Calculated properties

Calculations on Ba1 Fe2 Nb2 O24 P6 [#14] with r2SCAN+U yield a Bader volume averaged over Ba sites of 25.6 Å³, a Bader volume averaged over Fe sites of 7.4 Å³, a Bader volume averaged over Nb sites of 8.9 Å³, a Bader volume averaged over P sites of 2.8 Å³ and a Bader volume averaged over O sites of 16.1 Å³.